Simulation summary

| Formula | System | Theory | Remark | Result |
|---|---|---|---|---|
| O interstitial (O_i) near the interface, o-Hf0.5Zr0.5O2(100) on a-SiO2 | 1.2 Å from interface 1 on the a-SiO2 side, q = +2: 1 O + 1 Si neighbours, q = -2: 1 Hf + 1 Si neighbours | HISS | one site in one model; not converged with the cell's size; the same calculation in HSE06 missed its lab check | U_eff (q = -1) -0.67 eV |
| interstitial-type O defect near the boundary of non-crystalline ZrO2 on non-crystalline Al2O3 | depth 2.7 Å in a-Al2O3 from interface 1, q = +2: 1 Al and 1 O neighbours, q = -2: 2 Al and 1 Zr neighbours | HSE06 | one site in one model; not converged with the cell's size; its depth differs with its charge; this method missed its lab check | U_eff (q = 0) 0.47 eV; U_eff (q = -1) 0.07 eV |
| S_O near the a-HfO2/monolayer WS2 interface | 3.0 Å from interface 1 in a-HfO2, coordinated by 3 Hf | HSE06+D3(BJ) | one site in one model; includes a wider rearrangement of the stack; not converged with the cell's size; this method missed its lab check | U_eff (q = +3) -1.73 eV; U_eff (q = +2) 1.98 eV; U_eff (q = +1) -2.33 eV |
| V_Si near the polar-face nitrided SiO2–4H-SiC interface | 3.2 Å into the 4H-SiC from interface 1, the Si face, (0001), of 4H-SiC against nitrided SiO2, at a site bonded to 4 C | HSE06 | one site in one model; this method missed its lab check | U_eff (q = -2) 0.66 eV; U_eff (q = -3) 0.47 eV |
| interstitial Si near the interface of SiO2 on Si3N4 | 2.3 Å into the amorphous Si3N4 from interface 1, bonded to 2 N at charge +2, bonded to 1 N + 3 Si at charge -2 | r2SCAN | one site in one model; its rebonding leaves an atom further out short of a bond; not converged with the cell's size; the same calculation in HSE06 missed its lab check | U_eff (q = +1) 1.85 eV |
| O at an interstitial site in amorphous In-Ga oxide (In:Ga = 2:1 at. ratio) | at a site where it rests at charge 0 as a peroxide ion, with O bonded to Ga at 2.14 Å, In at 2.24 Å, In at 2.44 Å, and O bonded to Ga at 2.05 Å, In at 2.23 Å, In at 2.40 Å, In at 2.63 Å | r2SCAN | a learned potential made the glass; not checked against measurements, and a related check on crystals missed; a single hole may be bound too weakly; one site in one model; a lower form of another sort isn't counted | defect correlation energy U_eff -0.12 eV |
| near-interface V_O, amorphous HfO2 on 1L WSe2 | 5.2 Å from interface 1 in a-HfO2, coordinated by 4 Hf | TASK | one site in one model; a nearby site is lower; a lower state of another sort isn't counted; a lower structure may be missing; the same calculation in HSE06 missed its lab check | U_eff (q = +1) 0.07 eV |
| an O vacancy near the interface of amorphous Al2O3 on monolayer WSe2 | 5.5 Å into the amorphous Al2O3 from interface 2, at a site bonded to 3 Al | HISS | one site in one model; includes a wider rearrangement of the stack; an unsure charge correction; a lower structure may be missing; the same calculation in HSE06 missed its lab check | U_eff (q = +1) -1.22 eV |
| C substituting for Hf near the a-HfO2/a-SiO2 interface | 0.1 Å from interface 2 in a-SiO2, coordinated by 7 O | HISS | one site in one model; includes a wider rearrangement of the stack; involves a charge at which the stack's own anions bond to each other; not converged with the cell's size; its depth differs with its charge; the same calculation in HSE06 missed its lab check | U_eff (q = +1) -1.14 eV |
| one N atom replacing one O atom in amorphous In-Ga-Zn oxide (In:Ga:Zn atomic ratio 2:2:1) | O site, d(Ga–O) = 1.85, 1.86 Å and d(In–O) = 2.25 Å in the defect-free cell | r2SCAN | a learned potential made the glass; not checked against measurements, and a related check on crystals missed; a single hole may be bound too weakly; one site in one model; includes a lasting rearrangement of the glass | defect correlation energy U_eff 0.13 eV |
| H interstitial in the interfacial region of amorphous Al2O3 on the (-201) surface of β-Ga2O3 | 0.2 Å into the β-Ga2O3 from interface 1, bonded to 1 O at charge +1, bonded to 3 Al at charge -1 | TASK | one site in one model; includes a wider rearrangement of the stack; not converged with the cell's size; the same calculation in HSE06 missed its lab check | U_eff (q = 0) -3.55 eV |
| interstitial Ge atom close to the interface of HfO2/SiO2 with Si0.75Ge0.25(001) pseudomorphically strained to Si | 0.3 Å into the Si0.75Ge0.25 from interface 4, the lower (001) face of Si0.75Ge0.25 against SiO2, bonded to 3 Ge + 2 Si at charge +2, bonded to 1 Ge + 1 H + 1 Si at charge -1 | r2SCAN | one site in one model; the defect moves or rebonds away from this site; the same calculation in HSE06 missed its lab check | U_eff (q = +1) -0.48 eV; U_eff (q = 0) 1.80 eV |
| O vacancy near the interface of Hf0.5Zr0.5O2/SiO2 on the (001) surface of Si | in Hf0.5Zr0.5O2 (amorphous), distance 1.7 Å to the first SiO2–Hf0.5Zr0.5O2 boundary, interface 2, site with 3-fold hafnium coordination | r2SCAN | one site in one model; not converged with the cell's size; a lower structure may be missing; the same calculation in HSE06 missed its lab check | U_eff (q = +1) -0.02 eV |
| N substituting for O near the a-Al2O3/a-In3GaZn2O8 interface | at a depth of 2.4 Å in amorphous In3GaZn2O8 from interface 1, with 2 Ga and 1 Zn nearest neighbors | r2SCAN | one site in one model; includes a wider rearrangement of the stack; not converged with the cell's size; its depth differs with its charge; the same calculation in HSE06 missed its lab check | U_eff (q = +4) -0.21 eV |
| H interstitial in the interfacial region of amorphous SiO2 on the (-201) surface of β-Ga2O3 | 5.2 Å into the β-Ga2O3 from interface 2, bonded to 1 O at charge +1, bonded to 2 Ga at charge -1 | HISS | one site in one model; the H stays a proton, with its electrons on the stack's own atoms; its depth differs with its charge; the same calculation in HSE06 missed its lab check | U_eff (q = 0) -1.86 eV |
| interstitial-type O defect near the boundary of non-crystalline Al2O3 on non-crystalline InGaZn4O7 | distance to interface 1 = 0.1 Å, in a-Al2O3, CN(O) = 2 at q = +2, CN(Al) = 2 and CN(Zn) = 3 at q = -2 | HSE06 | one site in one model; the defect moves or rebonds away from this site; not converged with the cell's size; its depth differs with its charge; this method missed its lab check | U_eff (q = 0) 0.83 eV |
| interstitial-type O defect near the boundary of non-crystalline HfO2 on non-crystalline In3GaZn2O8 | depth 1.4 Å in a-HfO2 from interface 2, q = 0: 2 Hf and 1 O neighbours, q = -2: 2 Hf and 1 Zn neighbours | HSE06 | one site in one model; the defect moves or rebonds away from this site; not converged with the cell's size; this method missed its lab check | U_eff (q = -1) -1.65 eV |
| oxygen interstitial (O_i) in a-In-Ga-Zn-O with In:Ga:Zn = 3:2:1 | at a site where it sits at charge 0 as a peroxide ion, one O bonded to In at 2.11, 2.34 and 2.56 Å, the other O to In at 2.17, 2.26 and 2.31 Å | HSE06 (relaxed in HSE06) | a learned potential made the glass; not checked against measurements, and a related check on crystals missed; one site in one model; a lower form exists; includes a lasting rearrangement of the glass | defect correlation energy U_eff -0.47 eV |
| a Ga vacancy near the interface of pseudomorphic Al0.25Ga0.75N on GaN(0001) | 1.0 Å into the GaN from interface 1, the Ga face, (0001), of GaN against Al0.25Ga0.75N, at a site bonded to 4 N | HISS | one site in one model; a broken-symmetry spin state; the same calculation in HSE06 missed its lab check | U_eff (q = 0) 0.40 eV |
| Zn substituting for Hf near the a-HfO2/a-InGaZnO4 interface | 2.6 Å from interface 2 in a-HfO2, coordinated by 6 O | TASK | one site in one model; includes a wider rearrangement of the stack; involves a charge at which the stack's own anions bond to each other; not converged with the cell's size; the same calculation in HSE06 missed its lab check | U_eff (q = +1) 1.82 eV; U_eff (q = 0) -0.23 eV |
| interstitial O near the Al2SiO5/GaN(0001) interface | 3.1 Å into the amorphous Al2SiO5 from interface 2, the N face, (000-1), of GaN against Al2SiO5, bonded to 1 Al + 1 O at charge +1, bonded to 1 Al + 1 Si at charge -2 | TASK | one site in one model; the defect moves or rebonds away from this site; the same calculation in HSE06 missed its lab check | U_eff (q = 0) 1.71 eV |
| N substituting for O near the a-Al2O3/a-InGaZnO4 interface | at a depth of 0.4 Å in amorphous Al2O3 from interface 2, with 2 Al and 2 In nearest neighbors | TASK | one site in one model; includes a wider rearrangement of the stack; not converged with the cell's size; the same calculation in HSE06 missed its lab check | U_eff (q = +2) -0.44 eV |
| interstitial H near the interface of SiO2 on the polar faces of Al0.25Ga0.75N | 3.6 Å into the amorphous SiO2 from interface 1, the metal face, (0001), of Al0.25Ga0.75N against SiO2, bonded to 1 O at charge +1, bonded to 1 Si at charge -1 | HSE06 | one site in one model; the defect moves or rebonds away from this site; not converged with the cell's size; its depth differs with its charge; this method missed its lab check | U_eff (q = 0) -3.08 eV |
| O_i in the interface region of Al2O3 on Ga-terminated GaAs(001) | 0.5 Å into the GaAs from interface 2, the lower cation-terminated (001) face of GaAs against Al2O3, bonded to 1 As + 1 Ga at charge 0, bonded to 1 Al + 2 Ga at charge -2 | TASK | one site in one model; its depth differs with its charge; the same calculation in HSE06 missed its lab check | U_eff (q = -1) -1.70 eV |